First-principles data

Q: What does PBEsol on rescaled r2SCAN geometries give for a free-standing 0.17 nm thick (010) film of NiSi (space group Pnma) (1 atomic layer, 300 K, current along [100]) (remark: not checked against measurements; as cut, the layer is separate chains rather than a bonded sheet; partly reconstructed from the ideal cut)?
A: The ballistic conductance per width is 2.15 G₀/nm, the ballistic conductance per cross-sectional area is 0.999 ×10¹⁵ S/m², the ratio to the bulk's ballistic conductance per area is 1.53 and the ratio to the bulk's conductivity (at the same constant relaxation time) is 0.880.

Task: estimate the DFT-r2SCAN result for an isolated 4.95 nm thick (111) slab of Al$_{3}$Sc (space group Pm-3m) (at 300 K, for charge transport in the [10-1] direction in a slab of 21 atomic planes) (remark: not checked against measurements).
Answer: ballistic conductance per width 26.1 G₀/nm, ballistic conductance per cross-sectional area 0.408 ×10¹⁵ S/m², ratio to the bulk's ballistic conductance per area 0.715 and ratio to the bulk's conductivity (at the same constant relaxation time) 0.521

Q: What does DFT-r2SCAN give for an isolated 2.99 nm thick (0001) slab of Ru (space group P6$_{3}$/mmc) (at 300 K, for charge transport in the [11-20] direction in a slab of 14 atomic planes) (remark: not checked against measurements)?
A: The ballistic conductance per width (Fermi level shifted by -0.2 eV) is 55.7 G₀/nm, the ballistic conductance per width (Fermi level shifted by -0.1 eV) is 55.8 G₀/nm, the ballistic conductance per width (Fermi level shifted by +0.1 eV) is 59.0 G₀/nm and the ballistic conductance per width (Fermi level shifted by +0.2 eV) is 58.8 G₀/nm.

Q: What does RPBE on rescaled r2SCAN geometries give for a free-standing 0.67 nm thick (111) film of Ir (space group Fm-3m) (3 atomic layers, with 7.8 F atoms/nm² adsorbed in an ordered layer on the top face, 300 K, current along [1-21]) (remark: not checked against measurements)?
A: The ballistic conductance per width is 14.1 G₀/nm, the ballistic conductance per cross-sectional area is 1.63 ×10¹⁵ S/m², the ratio to the bulk's ballistic conductance per area is 0.824, the ratio to the bulk's conductivity (at the same constant relaxation time) is 0.643 and the ratio to the clean film's ballistic conductance (along the same crystal direction) is 0.807.